Computed values

HISS gives the (10-11) surface of Li4BaAs2 (R-3m) (11.4 Å film) a calculated minimum vertical band gap of 2.022 eV.

TM predicts that the (11-20) surface of SrMgCu2Zn2 (P-3m1) (8.6 Å film) has a work function Φ of 3.6 eV.

r2SCAN+D3(BJ)+SOC predicts that the (0 1 0) surface of Mg₄La₂PtPd (Amm2) (thickness t = 8.5 Å) (remark: doubtful: it includes the strain energy of another functional's geometry) has a surface energy γ of 1.2 J/m².

PBEsol gives a Vac_{Sr}⁰ center in strontium copper oxychloride (I4/mmm) (35 atoms per supercell, pure elements as reference) a formation energy E_f of 6.9 eV.